Q: What does rVV10 give for H<sub>8</sub>N<sub>2</sub>ClF (F-43m, No. 216) (remark: doubtful: the cell and its end members may not have kept one structure)?
A: The H<sub>4</sub>NF–H<sub>4</sub>NCl mixing energy (P-43m endmembers as reference) is 42.57 meV atom⁻¹.